Computed values

formula & symmetry & case & functional & result \\
\hline
Ti4GaC2P & P-6m2 & - & r²SCAN & electronic DOS in a window of about ±0.2 eV centered on the Fermi energy 0.473 states/eV per atom \\
ZnPtHfMg & F-43m & P = 10 GPa & r²SCAN & electronic DOS in a window of about ±0.2 eV centered on the Fermi energy 0.393 states/eV per atom; average Fermi velocity 4.396 10⁵ m/s \\
MoTaSi$_2$C$_4$ & P3m1 & P = 4 GPa & r2SCAN+SOC & electronic DOS in a window of about ±0.2 eV centered on the Fermi energy 0.391 states/eV per atom \\
L12 Ni$_3$Pt & Pm-3m & +1% biaxial strain parallel to (110) & SCAN & electronic DOS in a window of about ±0.2 eV centered on the Fermi energy 0.682 states/eV per atom; average Fermi velocity 4.080 10⁵ m/s; spin polarization around the Fermi energy -51.50 %; largest local magnetic moment (spin contribution) 0.993 μB \\
GaPt$_2$CaGe & I4mm & - & HSE & electronic DOS in a window of about ±0.2 eV centered on the Fermi energy 0.442 states/eV per atom \\
AuSb & P2$_1$/m & - & GGA-PBEsol & electronic DOS in a window of about ±0.2 eV centered on the Fermi energy 0.422 states/eV per atom; average Fermi velocity 10.59 10⁵ m/s; unscreened plasma energy averaged over polarisation directions 8.350 eV; directionally averaged resistivity–mean free path product 8.531 10⁻¹⁶ Ω m² \\
ThCr2Si2-type Ni$_2$LaAs$_2$ & - & - & BLYP & electronic DOS in a window of about ±0.2 eV centered on the Fermi energy 0.525 states/eV per atom \\
CuLaTe & P-6m2 & - & AM05+SOC & electronic DOS in a window of about ±0.2 eV centered on the Fermi energy 0.227 states/eV per atom \\
Ag$_2$InAu & P4mm & - & DFT-LDA & electronic DOS in a window of about ±0.2 eV centered on the Fermi energy 0.342 states/eV per atom \\
TaN & P-62m & - & SOGGA & electronic DOS in a window of about ±0.2 eV centered on the Fermi energy 0.096 states/eV per atom \\
Pt$_2$Nb & Cmcm & - & r2SCAN+SOC & electronic DOS in a window of about ±0.2 eV centered on the Fermi energy 0.464 states/eV per atom \\
LaMo2Si2N & I4/mmm & - & HISS & electronic DOS in a window of about ±0.2 eV centered on the Fermi energy 0.152 states/eV per atom \\
Bi$_2$Ga$_2$In$_3$ & C2/m & - & GGA-PBEsol & electronic DOS in a window of about ±0.2 eV centered on the Fermi energy 0.425 states/eV per atom \\
InAlCa & I4/mmm & - & rMS-RPBEl & electronic DOS in a window of about ±0.2 eV centered on the Fermi energy 0.524 states/eV per atom \\
AlAgZr$_2$ & I4/mmm & - & HSE & electronic DOS in a window of about ±0.2 eV centered on the Fermi energy 0.657 states/eV per atom; average Fermi velocity 4.636 10⁵ m/s \\
ZnBa$_4$ & I4/m & - & DFT-LDA & electronic DOS in a window of about ±0.2 eV centered on the Fermi energy 1.333 states/eV per atom \\